DFT results

* (001)-oriented monoclinic W₁₅FeB₁₆ surface [C2, no. 5]: r2SCAN surface energy 2.80 J/m2
* (110)-oriented tetragonal Mg₃HgTe₄ surface [I4̄2m, no. 121], against: water: band alignment in G0W0 (on r²SCAN's bands) (remark: about 0.5 eV less on a face of like energy) margin for making hydrogen at pH 7 by G0W0 0.00 eV, limiting margin for splitting neutral water by G0W0 at the most stable face 0.00 eV
* monoclinic La₂Ni₂O₅ [C2/c, no. 15]: r²SCAN+U largest atomic moment 1.62 μB, magnetisation 0.00 T, lead of parallel spins over the best other order -25 meV per magnetic atom
* CaS3 [P-421m]: HSE06 computed least direct gap 2.65 eV
* (110)-oriented orthorhombic LiGe₂N₃ surface [Cmc2₁, no. 36]: r²SCAN+rVV10 surface energy 1.71 J/m2
* MgZnSeS [P3m1]: QSGW with the vertex band gap by QSGW with the vertex 3.81 eV, least direct gap by QSGW with the vertex 3.81 eV
* monoclinic Ag₂Al₂Te₃Se [C2, no. 5]: DD-RSH-CAM computed band gap by DD-RSH-CAM 2.58 eV
* (101̄4)-oriented rhombohedral MgFe₂Ti₂Sn(PO₄)₆ surface [R3, no. 146]: r²SCAN+U (remark: may be polar) surface energy 0.60 J/m2